{"formula": "Y3RuAs2", "sg": "P-3m1", "xc": "DFT-r2SCAN", "root-mean-square Fermi velocity [10⁵ m/s]": 3.53, "ratio of the middle to the lowest plasma frequency": 1.5}
{"formula": "RbNa2Sc(BO3)2", "sg": "P-3m1", "xc": "BEEF-vdW", "density [g/cm³]": 2.73}
{"formula": "AuCu3-type LaBi3", "xc": "PBEsol with the coupling to phonons, with spin-orbit coupling", "Sommerfeld coefficient γ, with spin-orbit coupling [mJ/(mol K²)]": 13.68}
{"formula": "YGe3", "sg": "Cmcm", "xc": "r²SCAN+rVV10", "energy of formation [eV/atom]": -0.51}
{"formula": "LiYFeH6", "sg": "F-43m", "xc": "DFT-r2SCAN", "energy of formation [eV/atom]": -0.54}
{"formula": "KCeNi2Sb2", "sg": "P-3m1", "xc": "DFT-PBE", "net moment [μB/atom]": 0.00}
{"formula": "BaMgSi", "sg": "P4/nmm", "xc": "DFT-r2SCAN", "density [g/cm³]": 3.70, "energy above competing phases [meV/atom]": -98, "cohesive energy [eV/atom]": 3.28, "states at Fermi level [per eV per atom]": 0.08, "expt.": "density = 3.76 g/cm³ (anti-PbFCl type, from cell volume, X-ray)"}
{"formula": "TiNbC2", "sg": "P63/mmc", "xc": "DFT-r2SCAN", "net moment [μB/atom]": 0.00}
{"formula": "Li4AgI", "sg": "R-3m", "xc": "optB86b-vdW", "energy of formation [eV/atom]": -0.44}
{"formula": "W2MoSe6", "sg": "P-62m", "xc": "DFT-HSE06", "calculated band gap [eV]": 1.80}
{"formula": "breithauptite (NiSb)", "sg": "P63/mmc", "xc": "DFT-PBEsol", "phonon-limited resistivity at 300 K along the best direction [μΩ cm]": 7.91, "ratio of the highest to the lowest resistivity by direction": 1.30, "phonon-limited resistivity at 77 K by Ziman's formula [μΩ cm]": 1.45, "rise of the phonon-limited resistivity with temperature at 300 K [% per K]": 0.36, "Drude lifetime of the electrons at 300 K [fs]": 14.0, "plasma energy in PBEsol [eV]": 6.38}
{"formula": "V2MoP", "sg": "P42/mmc", "xc": "DFT-PBEsol", "mean linear thermal expansion at 300 K in the full quasi-harmonic approximation by PBEsol [10⁻⁶/K]": 7.5, "share of the other modes' expansion at 300 K that stiffening modes cancel, by PBEsol [%]": 0.0}
{"formula": "CsPb2S2F", "sg": "Cm", "xc": "DFT-r2SCAN", "energy above competing phases [meV/atom]": 28}
{"formula": "Li3In", "sg": "Fm-3m", "xc": "anisotropic Eliashberg theory in r²SCAN", "superconducting temperature by anisotropic Eliashberg theory in r2SCAN [K]": 1.3}
{"formula": "ScGaS2", "sg": "R-3m", "xc": "DFT-r2SCAN", "density [g/cm³]": 3.54, "energy above competing phases [meV/atom]": 159, "cohesive energy [eV/atom]": 4.60}
{"formula": "CaMg4Rh6Sb6", "sg": "Im-3m", "xc": "DFT-r2SCAN", "density [g/cm³]": 7.25, "energy above competing phases [meV/atom]": 196, "cohesive energy [eV/atom]": 3.83, "states at Fermi level [per eV per atom]": 0.37}